Simulation summary

compound; space group; system; theory; result
AlMgPd2; P4/mmm; -; r2SCAN meta-GGA; density of states within about 0.4 eV of the Fermi level 0.349 states/eV per atom
MoTiS2Te2; P-6m2; -; DFT (PBEsol); "density of states within about 0.4 eV of the Fermi level 0.591 states/eV per atom; largest spin moment on one atom 0.000 μB"
SnTi3; Pm-3m; As replacing Ti, 1 out of 24; DFT (PBEsol); density of states within about 0.4 eV of the Fermi level 1.321 states/eV per atom
IrRh2NiAl4; R-3m; neutral Ni-on-Ir antisite, 32-atom cell; r2SCAN-L; density of states within about 0.4 eV of the Fermi level 0.491 states/eV per atom